Simulation summary

With r²SCAN + SOC, we obtain for Hf3Ni4Ge4 (Immm) (r2SCAN structure, axes a < b < c) a ⟨vF⟩ of 3.62 ×10⁵ m/s.
With DFT-r2SCAN, we obtain for orthorhombic In9Ni4Y11 (Cmmm, #65) (relaxed using the r2SCAN functional, c the shortest axis and b the longest) a ⟨vF⟩ of 3.90 ×10⁵ m/s.
Calculations on tetragonal Ru4LaB4 (P4_2/n, #86) (geometry optimized at the r²SCAN level) with r²SCAN + SOC yield a ⟨vF⟩ of 1.94 ×10⁵ m/s.
With DFT-PBEsol, we obtain for ZrCo3B2 (R-3m) (r2SCAN structure) a ⟨vF⟩ of 3.13 ×10⁵ m/s.
Calculations on cubic Ir3Ge7 (Im-3m, #229) (geometry optimized at the r²SCAN level) with r²SCAN + SOC yield a ⟨vF⟩ of 4.10 ×10⁵ m/s.
Calculations on tetragonal Al8Cu4Y (I4/mmm, #139) (geometry optimized at the r²SCAN level) with DFT-HSE06 yield a ⟨vF⟩ of 8.33 ×10⁵ m/s.
With DFT-HSE06, we obtain for tetragonal RhLi4H4 (I4/m, #87) (geometry optimized at the r²SCAN level) a ⟨vF⟩ of 7.53 ×10⁵ m/s.
With DFT-PBEsol, we obtain for orthorhombic In2CuCa (Cmcm, #63) (at the r2SCAN equilibrium geometry, lattice constants ordered a < c < b) a ⟨vF⟩ of 7.85 ×10⁵ m/s.
With DFT-HSE06, we obtain for orthorhombic NiLaC2 (Amm2, #38) (r²SCAN geometry, a < b < c setting) a ⟨vF⟩ of 4.35 ×10⁵ m/s.
With LAK, we obtain for cubic Bi3Ba4 (I-43d, #220) (geometry optimized at the r²SCAN level) (remark: without dispersion, so weakly bound layers or chains may lie too far apart) a ⟨vF⟩ of 2.18 ×10⁵ m/s.
With DFT-r2SCAN, we obtain for hexagonal Sn3Pt2 (P6_3/mmc, #194) (geometry optimized at the r²SCAN level) a ⟨vF⟩ of 9.75 ×10⁵ m/s.
Calculations on CsCl-type AlRu (geometry optimized at the r²SCAN level) with LAK yield a ⟨vF⟩ of 7.35 ×10⁵ m/s.
Calculations on monoclinic TaS3 (P2_1/m, #11) (crystal structure from r2SCAN, cell edges b, a, c in order of increasing length) with r²SCAN + SOC (remark: without dispersion, so weakly bound layers or chains may lie too far apart) yield a ⟨vF⟩ of 5.59 ×10⁵ m/s.
With r²SCAN + SOC, we obtain for tetragonal AgPt5P (P4/mmm, #123) (geometry optimized at the r²SCAN level) (remark: the lattice has imaginary phonons at 295 K in one or more functionals) a ⟨vF⟩ of 4.60 ×10⁵ m/s.
With DFT-HSE06, we obtain for cubic Laves phase Cr2Ta (geometry optimized at the r²SCAN level) a ⟨vF⟩ of 5.32 ×10⁵ m/s.
Calculations on tetragonal Pt2LaB2C (I4/mmm, #139) (geometry optimized at the r²SCAN level) with DFT-PBEsol yield a ⟨vF⟩ of 5.93 ×10⁵ m/s.
With DFT-PBEsol, we obtain for Td-NbIrTe4 (Pmn21) (r2SCAN structure, axes a < b < c) (remark: without dispersion, so weakly bound layers or chains may lie too far apart) a ⟨vF⟩ of 2.44 ×10⁵ m/s.
With LAK, we obtain for orthorhombic In3Pd5 (Pbam, #55) (relaxed using the r2SCAN functional, c the shortest axis and b the longest) a ⟨vF⟩ of 5.98 ×10⁵ m/s.
Calculations on orthorhombic RuNbB (Pmma, #51) (r²SCAN geometry, b < c < a setting) with DFT-r2SCAN yield a ⟨vF⟩ of 3.35 ×10⁵ m/s.
Calculations on orthorhombic IrSi (crystal structure from r2SCAN, cell edges b, a, c in order of increasing length) with r²SCAN + SOC (remark: the lattice has imaginary phonons at 295 K in one or more functionals) yield a ⟨vF⟩ of 4.70 ×10⁵ m/s.
Calculations on CuAu-type InMg (geometry optimized at the r²SCAN level) with DFT-r2SCAN yield a ⟨vF⟩ of 15.2 ×10⁵ m/s.
Calculations on tetragonal Nb3Si2 (P4/mbm, #127) (geometry optimized at the r²SCAN level) with LAK yield a ⟨vF⟩ of 4.49 ×10⁵ m/s.
Calculations on tetragonal AgO (P4_2/mmc, #131) (geometry optimized at the r²SCAN level) with DFT-HSE06 yield a ⟨vF⟩ of 5.18 ×10⁵ m/s.
With r²SCAN + SOC, we obtain for Lu5NiPb3 (P63/mcm) (r2SCAN structure) a ⟨vF⟩ of 3.04 ×10⁵ m/s.
Calculations on LaPdHg (P-62m) (r2SCAN structure) with DFT-HSE06 yield a ⟨vF⟩ of 4.94 ×10⁵ m/s.
With LAK, we obtain for WC-type NbN (geometry optimized at the r²SCAN level) a ⟨vF⟩ of 3.20 ×10⁵ m/s.
With r²SCAN + SOC, we obtain for orthorhombic CoTaB2 (Pnma, #62) (crystal structure from r2SCAN, cell edges b, a, c in order of increasing length) a ⟨vF⟩ of 2.14 ×10⁵ m/s.
Calculations on Cs7O (P-6m2) (r2SCAN structure) with DFT-PBEsol yield a ⟨vF⟩ of 3.73 ×10⁵ m/s.
With DFT-PBEsol, we obtain for SrNi4Sn2 (I4/mcm) (r2SCAN structure) a ⟨vF⟩ of 3.38 ×10⁵ m/s.
With DFT-PBEsol, we obtain for orthorhombic Al3Hf2 (Fdd2, #43) (relaxed using the r2SCAN functional, c the shortest axis and b the longest) a ⟨vF⟩ of 4.07 ×10⁵ m/s.
Calculations on cubic BiAuLi2 (F-43m, #216) (geometry optimized at the r²SCAN level) with DFT-HSE06 (remark: the lattice has imaginary phonons at 295 K in one or more functionals) yield a ⟨vF⟩ of 10.1 ×10⁵ m/s.
With DFT-PBEsol, we obtain for trigonal Tl9Pd13 (P-3m1, #164) (geometry optimized at the r²SCAN level) a ⟨vF⟩ of 5.09 ×10⁵ m/s.